DFT results

monoclinic ZrTiO4 (zirconium titanium oxide) (P2/c)
functional: r2SCAN
mass density: 5.30 g/cm3
energy relative to competing phases: 5 meV per atom
cohesive energy Ec: 7.15 eV per atom
measured: ZrTiO4 (orthorhombic, Pbcn): density 5.15 g/cm³ (theoretical density from unit cell)

wurtzite-derived Zn2PN3, temperature: 300
functional: Boltzmann equation in r²SCAN
orientationally averaged κ_lat at room temperature from r2SCAN: 30.1 W/(m K)
lattice thermal conductivity along the least conductive direction at room temperature (BTE, r2SCAN): 27.67 W/(m K)
κL anisotropy (max/min) at room temperature from the r²SCAN phonon BTE: 1.23
mean phonon Γ/ω at room temperature (r2SCAN BTE): 1.04 %
wave-like tunneling fraction of the lattice thermal conductivity at room temperature from the Boltzmann transport equation with r2SCAN: 0.65 %

tetragonal CaO2 (calcium oxide) (P4_2/mnm)
functional: r2SCAN
heat of formation: -2.02 eV per atom
measured: CaO2 (I4/mmm): formation enthalpy -661 kJ/mol (298 K)

SnGe2O6 (P42/mnm)
functional: r2SCAN
mass density: 6.49 g/cm3
cohesive energy Ec: 4.88 eV per atom

rhombohedral Mg2GaNbO6 (magnesium gallium niobium oxide) (R3)
functional: r2SCAN
calculated Eg (direct): 4.06 eV

tetragonal ScAgOSe (P4/nmm)
functional: HSEsol
calculated bandgap energy: 1.91 eV

AgZn3 (R-3m)
functional: r2SCAN
heat of formation: 0.01 eV per atom
measured: AgZn3 (P63/mmc): formation enthalpy -21.8 kJ/mol (298 K)

monoclinic Ti2N2F (C2/c)
functional: r2SCAN
elastic shear modulus: 67 GPa
tensile modulus: 179 GPa

orthorhombic RaCr2VO6 (radium chromium vanadium oxide) (Cmc2_1)
functional: r²SCAN+U
heat of formation: -2.56 eV per atom

monoclinic Ba2LaTaO6 (barium lanthanum tantalum oxide) (P2_1/c)
functional: HSE06
calculated bandgap energy: 5.12 eV

monoclinic TaZr3O3NS4 (C2/m)
functional: HSE06
calculated Eg (direct): 2.50 eV
calculated SOC-corrected band gap: 2.47 eV

monoclinic InYCaSrTe4 (P2/m), temperature: 300, mass of: Sr, mass: 137.3
functional: Boltzmann equation in r²SCAN, with Sr's mass set to 137.3
coherence fraction κC/(κP + κC) at room temperature from r2SCAN BTE calculations with one element's mass modified: 7.20 %
relative weight of four-phonon processes in the scattering of heat-conducting phonons at room temperature after changing the mass of one atomic species (r2SCAN Boltzmann transport): 16.5 %
phonon mean free path at 50% cumulative lattice thermal conductivity at room temperature (BTE, r2SCAN, one element's mass changed): 18.0 nm
κL along a at room temperature (BTE, r2SCAN, one element's mass modified): 1.71 W/(m K)
b-direction κph at room temperature from the Peierls–Boltzmann equation at the r²SCAN level, with one element assigned a different atomic mass: 1.95 W/(m K)
c-axis lattice thermal conductivity at room temperature from the Boltzmann transport equation in r2SCAN with the atomic mass of one element altered: 1.57 W/(m K)

trigonal Ga2HgSi6Se2 (P-3m1)
functional: r²SCAN+rVV10
mass density: 4.39 g/cm3
energy relative to competing phases: 20 meV per atom
cohesive energy Ec: 3.96 eV per atom

monoclinic AgNiCoO4 (silver nickel cobalt oxide) (P2/m)
functional: r2SCAN
mass density: 5.85 g/cm3
energy relative to competing phases: -7 meV per atom
cohesive energy Ec: 4.33 eV per atom

La2Np3O8Se (P-3m1)
functional: r²SCAN+U
maximum zone-center phonon frequency without the nonanalytic correction: 563 1/cm
ratio of strongest-line to total infrared intensity (I_max/I_tot): 51 %
integrated molar absorption coefficient of the strongest IR line: 6505 km/mol per formula unit
summed intensity of all IR-active modes per unit volume: 57.53 km/mol per Å³
wavenumber of the most intense infrared absorption band: 281 1/cm

hexagonal intermetallic LaAu3In2 (P6_3/mmc)
functional: r2SCAN
mean imaginary relative permittivity ε″ due to interband transitions in the 800–2500 nm range: 51.2
mean absorption cross section per unit volume of a small sphere in water at wavelengths from 700 to 1350 nm: 3.2 μm² per μm³
mean absorption cross section per unit volume of a small sphere in water at wavelengths from 400 to 700 nm: 13.5 μm² per μm³